r2SCAN+rVV10 run on 5L MoSe₂ with layer sequence AbA–BcB–CaC–BcB–CaC (bottom to top), anion positions in capital letters, lowest atomic plane first finished: lattice const. (fixed to the 1L value) = 3.302 Å, potential step (top vacuum minus bottom vacuum) = -98.1 mV, out-of-plane 2D polarization (positive upward) = -0.869 pC/m
rev-vdW-DF2 run on a parallel bilayer of GaSe-type AlTe sliding from AbbA BccB to AbbA CaaC stacking, sites lettered from the bottom, anions in capitals (remark: not checked against measurements) finished: lattice const. (fixed to the 1L value) = 4.087 Å, change in the electrostatic potential jump, upper minus lower vacuum = 52.7 mV, switchable 2D sheet polarization (half the size of the change in dipole per area normal to the plane) = 0.233 pC/m, monolayer 2D elastic constant C11 = 59.9 N/m, monolayer 2D elastic constant C12 = 14.0 N/m
r2SCAN+rVV10 run on α-In₂Se₃-type monolayer of AlInSe₃ (Se-Al-Se-In-Se from the bottom), polar start, lower cation fourfold and upper cation sixfold coordinated, relaxed (remark: another form is lower than the polar one) finished: lattice parameter a = 3.913 Å
r2SCAN+rVV10 run on bilayer of GaSe-type GaInS2 (S-Ga-In-S from the bottom) on GaSe sliding from AbbA BccB to AbbA CaaC stacking, registry given bottom first, anions in caps, strained to a shared lattice constant a (remark: not checked against measurements) finished: lattice parameter a = 3.731 Å, biaxial strain in the GaSe layer = -0.54 %, biaxial strain of the GaSe-type GaInS2 (S-Ga-In-S from the bottom) layer = 0.57 %, magnitude of the electrostatic potential step across a lone GaSe-type GaInS2 layer on this lattice = 0.378 V, change in the electrostatic potential jump, upper minus lower vacuum = 16.7 mV, switchable 2D sheet polarization (half the size of the change in dipole per area normal to the plane) = 0.074 pC/m
DFT (LDA) run on 5-layer stack of InSe in AbbA BccB CaaC BccB AbbA stacking, anion positions in capital letters, lowest atomic plane first (remark: not checked against measurements) finished: lattice const. (fixed to the 1L value) = 3.951 Å, potential step (top vacuum minus bottom vacuum) = 0.0 mV, out-of-plane 2D polarization (positive upward) = 0.000 pC/m
optB86b-vdW run on bilayer of α-In2Se3-type In2Te3 (fourfold side down) on α-In2Se3-type In2Te3 (fourfold side up) sliding from AcBbA BaAcB to AcBbA CbBaC stacking, anion positions in capital letters, lowest atomic plane first (remark: not checked against measurements) finished: lattice const. (fixed to the 1L value) = 4.336 Å
optB86b-vdW run on bilayer of GaSe-type GaInS2 (S-Ga-In-S from the bottom) on ZrS2 sliding from AbC AbbA to AbC BccB stacking, registry given bottom first, anions in caps, strained to a shared lattice constant a (remark: not checked against measurements) finished: lattice parameter a = 3.688 Å, change in the electrostatic potential jump, upper minus lower vacuum = -0.8 mV, switchable 2D sheet polarization (half the size of the change in dipole per area normal to the plane) = 0.004 pC/m, peak interlayer shear stress (out of AbC AbbA stacking) = 432 MPa
optB86b-vdW run on a bilayer of ZrSSe (Se-Zr-S from the bottom) on ZrS2 sliding from AbC AcB to AbC BaC stacking, sites lettered from the bottom, anions in capitals, strained to a common lattice (remark: not checked against measurements) finished: lattice parameter a = 3.680 Å, change in the electrostatic potential jump, upper minus lower vacuum = -133.0 mV, switchable 2D sheet polarization (half the size of the change in dipole per area normal to the plane) = 0.589 pC/m
optB86b-vdW run on ZrSSe (Se-Zr-S from the bottom) on ZrSe₂ bilayer sliding from AbC AbC to AbC BcA stacking, registry given bottom first, anions in caps, strained to a shared lattice constant a (remark: not checked against measurements) finished: lattice parameter a = 3.735 Å, change in the electrostatic potential jump, upper minus lower vacuum = -1.8 mV, switchable 2D sheet polarization (half the size of the change in dipole per area normal to the plane) = 0.008 pC/m
DFT (LDA) run on an antiparallel bilayer of Sb2Te3 sliding from AbCaB CbAcB to AbCaB AcBaC stacking, sites lettered from the bottom, anions in capitals (remark: not checked against measurements) finished: lattice const. (fixed to the 1L value) = 4.208 Å, change in the electrostatic potential jump, upper minus lower vacuum = -123.2 mV, switchable 2D sheet polarization (half the size of the change in dipole per area normal to the plane) = 0.545 pC/m, energy barrier for interlayer sliding = 43.11 meV per unit cell, areal sliding energy barrier = 2.811 meV/Å^2, theoretical shear strength for interlayer slip = 594 MPa
optB86b-vdW run on bilayer of WSiGeN4 (N-Si-N-W-N-Ge-N from the bottom) on WSi2N4 sliding from AbBcBbA BaAcAaB to AbBcBbA CbBaBbC stacking, registry given bottom first, anions in caps, strained to a shared lattice constant a (remark: not checked against measurements) finished: lattice parameter a = 2.932 Å, change in the electrostatic potential jump, upper minus lower vacuum = 0.3 mV, switchable 2D sheet polarization (half the size of the change in dipole per area normal to the plane) = 0.001 pC/m, peak interlayer shear stress (out of AbBcBbA BaAcAaB stacking) = 1215 MPa
r2SCAN+rVV10 run on parallel-stacked heterobilayer of MgBr₂ on GaSe sliding from the AbbA BcA to the AbbA CaB configuration, registry given bottom first, anions in caps, strained to a shared lattice constant a (remark: not checked against measurements) finished: lattice parameter a = 3.774 Å, biaxial strain in the GaSe layer = 0.61 %, biaxial strain in the MgBr₂ layer = -1.23 %, change in the electrostatic potential jump, upper minus lower vacuum = 5.8 mV, switchable 2D sheet polarization (half the size of the change in dipole per area normal to the plane) = 0.026 pC/m, interlayer binding energy (in AbbA BcA stacking) = 12.73 meV/Å²
DFT (LDA) run on single-layer CuAlP₂S₆ with the CuInP₂S₆ structure, polar-start relaxation, P pointing up (remark: not checked against measurements; another form is lower than the polar one) finished: lattice parameter a = 5.861 Å, height difference h between the uppermost and lowermost atomic planes = 3.19 Å, out-of-plane 2D polarization (positive upward) = 5.22 pC/m, vacuum-to-vacuum electrostatic potential step (top minus bottom) = 0.590 V
DFT (LDA) run on parallel bilayer of CdI2-type ZnCl2 on HfS2 sliding from AbC AbC to AbC BcA stacking, registry given bottom first, anions in caps, strained to a shared lattice constant a (remark: not checked against measurements) finished: lattice parameter a = 3.525 Å, change in the electrostatic potential jump, upper minus lower vacuum = -55.0 mV, switchable 2D sheet polarization (half the size of the change in dipole per area normal to the plane) = 0.243 pC/m, barrier to interlayer sliding from the AbC AbC stacking order = 17.38 meV per unit cell, area-normalised sliding barrier from the AbC AbC stacking = 1.616 meV/Å^2, Eb for sliding from AbC BcA stacking = 4.75 meV per unit cell
optB86b-vdW run on a bilayer of GaSe-type GaInSe2 (Se-In-Ga-Se from the bottom) on GaSe-type GaInSe2 (Se-Ga-In-Se from the bottom) sliding from AbbA BaaB to AbbA CbbC stacking, sites lettered from the bottom, anions in capitals (remark: not checked against measurements) finished: lattice const. (fixed to the 1L value) = 3.893 Å
optB86b-vdW run on SnSSe/SnS₂ van der Waals bilayer sliding from AbC AcB to AbC BaC stacking, upper SnSSe layer with S facing SnS₂, Se facing vacuum and Sn in between, registry given bottom first, anions in caps, strained to a shared lattice constant a (remark: not checked against measurements) finished: lattice parameter a = 3.709 Å, change in the electrostatic potential jump, upper minus lower vacuum = -49.9 mV, switchable 2D sheet polarization (half the size of the change in dipole per area normal to the plane) = 0.221 pC/m
DFT-PBEsol run on single-layer CuScP₂Se₆ with the CuInP₂S₆ structure, polar-start relaxation, P pointing up (remark: not checked against measurements; another form is lower than the polar one) finished: lattice parameter a = 6.351 Å, height difference h between the uppermost and lowermost atomic planes = 3.51 Å, out-of-plane 2D polarization (positive upward) = 3.8 pC/m, vacuum-to-vacuum electrostatic potential step (top minus bottom) = 0.429 V
rev-vdW-DF2 run on a bilayer of GaSe-type Ga2SSe (S-Ga-Ga-Se from the bottom) on GaSe-type Ga2SSe (Se-Ga-Ga-S from the bottom) sliding from AbbA BccB to AbbA CaaC stacking, sites lettered from the bottom, anions in capitals (remark: not checked against measurements) finished: lattice const. (fixed to the 1L value) = 3.693 Å, change in the electrostatic potential jump, upper minus lower vacuum = 17.4 mV, switchable 2D sheet polarization (half the size of the change in dipole per area normal to the plane) = 0.077 pC/m, monolayer 2D elastic constant C11 = 78.3 N/m, monolayer 2D elastic constant C12 = 17.7 N/m
rev-vdW-DF2 run on a bilayer of PtSSe (Se-Pt-S from the bottom) on SnS2 sliding from AbC AcB to AbC BaC stacking, sites lettered from the bottom, anions in capitals, strained to a common lattice (remark: not checked against measurements) finished: lattice parameter a = 3.651 Å, change in the electrostatic potential jump, upper minus lower vacuum = -215.3 mV, switchable 2D sheet polarization (half the size of the change in dipole per area normal to the plane) = 0.953 pC/m
DFT (LDA) run on α-In₂Se₃-type monolayer of AlInS₃ (S-Al-S-In-S from the bottom), polar start, lower cation fourfold and upper cation sixfold coordinated, relaxed (remark: not checked against measurements; another form is lower than the polar one) finished: lattice parameter a = 3.702 Å, height difference h between the uppermost and lowermost atomic planes = 6.02 Å, height of the middle anion above the metals' mean = 0.254 Å, out-of-plane 2D polarization (positive upward) = -16.21 pC/m, vacuum-to-vacuum electrostatic potential step (top minus bottom) = -1.831 V
DFT (LDA) run on single-layer AgGaP₂Se₆ with the CuInP₂S₆ structure, relaxed from a polar initial structure (remark: not checked against measurements; it has no polar well) finished: lattice parameter a = 6.262 Å, height difference h between the uppermost and lowermost atomic planes = 3.39 Å, vacuum-to-vacuum electrostatic potential step (top minus bottom) = 0.001 V
DFT (LDA) run on bilayer of WSSe (Se-W-S from the bottom) on WSSe (S-W-Se from the bottom) sliding from AbA BcB to AbA CaC stacking, out-of-plane pressure of 1 GPa, stacking labeled bottom to top, anions in uppercase (remark: not checked against measurements) finished: lattice const. (fixed to the 1L value) = 3.191 Å, change in the electrostatic potential jump, upper minus lower vacuum = 126.1 mV, switchable 2D sheet polarization (half the size of the change in dipole per area normal to the plane) = 0.558 pC/m, energy barrier for interlayer sliding = 23.28 meV per unit cell, areal sliding energy barrier = 2.640 meV/Å^2, theoretical shear strength for interlayer slip = 728 MPa
r2SCAN+rVV10 run on single-layer AgLaP₂Se₆ with the CuInP₂S₆ structure, dipole-down state, relaxation started from a polar geometry (remark: another form is lower than the polar one) finished: lattice parameter a = 6.704 Å
optB86b-vdW run on a bilayer of ZrSSe (S-Zr-Se from the bottom) on SnS2 sliding from AbC AcB to AbC BaC stacking, sites lettered from the bottom, anions in capitals, strained to a common lattice (remark: not checked against measurements) finished: lattice parameter a = 3.688 Å, change in the electrostatic potential jump, upper minus lower vacuum = -55.1 mV, switchable 2D sheet polarization (half the size of the change in dipole per area normal to the plane) = 0.244 pC/m